1. WO3 (P-421m), electrons: HSE06 with spin–orbit coupling absolute Seebeck coefficient S(T = 900 K) at doping level N = 1e+18 cm⁻³ -628 uV/K, absolute Seebeck coefficient S(T = 900 K) at doping level N = 1e+19 cm⁻³ -430 uV/K, absolute Seebeck coefficient S(T = 900 K) at doping level N = 1e+20 cm⁻³ -234 uV/K, absolute Seebeck coefficient S(T = 900 K) at doping level N = 1e+21 cm⁻³ -65 uV/K
2. SnP2O7 (tin(IV) pyrophosphate) (P-1), p-type conduction: HSE06 with spin–orbit coupling (remark: The holes are so heavy that they may hop rather than move in bands, which the calculation assumes) absolute Seebeck coefficient S(T = 900 K) at doping level N = 1e+18 cm⁻³ 847 uV/K, absolute Seebeck coefficient S(T = 900 K) at doping level N = 1e+19 cm⁻³ 649 uV/K, absolute Seebeck coefficient S(T = 900 K) at doping level N = 1e+20 cm⁻³ 450 uV/K, absolute Seebeck coefficient S(T = 900 K) at doping level N = 1e+21 cm⁻³ 253 uV/K
3. AgCd2GaSe4 (I-42m), holes: HSE06 with spin–orbit coupling absolute Seebeck coefficient S(T = 900 K) at doping level N = 1e+18 cm⁻³ 687 uV/K, absolute Seebeck coefficient S(T = 900 K) at doping level N = 1e+19 cm⁻³ 489 uV/K, absolute Seebeck coefficient S(T = 900 K) at doping level N = 1e+20 cm⁻³ 298 uV/K, absolute Seebeck coefficient S(T = 900 K) at doping level N = 1e+21 cm⁻³ 138 uV/K
4. C8HCsN4O2 (P-1), holes: HSE06 with spin–orbit coupling absolute Seebeck coefficient S(T = 900 K) at doping level N = 1e+18 cm⁻³ 764 uV/K, absolute Seebeck coefficient S(T = 900 K) at doping level N = 1e+19 cm⁻³ 566 uV/K, absolute Seebeck coefficient S(T = 900 K) at doping level N = 1e+20 cm⁻³ 367 uV/K, absolute Seebeck coefficient S(T = 900 K) at doping level N = 1e+21 cm⁻³ 164 uV/K